Computed values

PBEsol at r2SCAN's lattice predicts that an interstitial hydrogen atom paired with substitutional nitrogen (H$_{\mathrm{i}}$–N$_{\mathrm{Si}}$) in Si (charge 0, C3v symmetry, local vibrational mode: the 3rd highest of 3, a bend or wag of H across its bond to Si, 2-fold degenerate) has a vibrational wavenumber in the harmonic approximation using a cell with 64 sites and a single k point of 576 cm-1.